Simulation summary

(100) Al3Sb2P surface [I-4m2], 8.5 Å thick layer / HSE06 / calculated band gap 1.33 eV
CdO, (110) film, about 14 Å thick, with Ni for the outermost Cd / LDA / density of states within about 0.2 eV of the Fermi level 0.340 states/eV per atom / spin polarisation near the Fermi level 4.48 % / largest spin moment on one atom 0.380 μB
(110) monoclinic Nb6C5 surface [C2/m], 9.1 Å thick layer / PBEsol / density of states within about 0.2 eV of the Fermi level 0.509 states/eV per atom
ordered Mg0.75Cd0.25O [Pm-3m] / r2SCAN / calculated band gap 1.83 eV
(001) GaAl2 surface [C2/m], 18.8 Å thick layer / PBE / work function 4.08 eV
SnGeSi4O12 [C2] / PBE / mean distance from Ge to its 4 nearest neighbours 1.762 Å / mean distance from Sn to its 4 nearest neighbours 1.945 Å
InGaTe2 [I222] / LDA (remark: doubtful: the cell and its end members may not have kept one structure) / energy of mixing from InTe and GaTe in the I4/mcm structure 6.986 meV/atom
Al4GeO8 [C2/m], (001) surface, 15.2 Å film / AM05 / electron affinity 4.87 eV
(110) ordered Zr0.5Ti0.5Si2 surface [F222], 4.3 Å thick layer / WC (remark: doubtful: it includes the strain energy of another functional's geometry) / surface energy 2.04 J/m2
Hf2Au [I4/mmm], under -0.75% of biaxial strain in the (001) plane / r2SCAN+SOC / density of states within about 0.4 eV of the Fermi level 0.407 states/eV per atom
Au3CuSn4 [P-3m1], arsenic replacing tin (next to 3 Au and 3 Cu), substitution level 1/16 / PBE+D3(BJ) / density of states within about 0.4 eV of the Fermi level 0.361 states/eV per atom
chalcopyrite ZnSiAs2 [I-42d], (110) surface, 7.9 Å film / PET-OMat-S+D3(BJ) (machine-learned potential) / surface energy 0.88 J/m2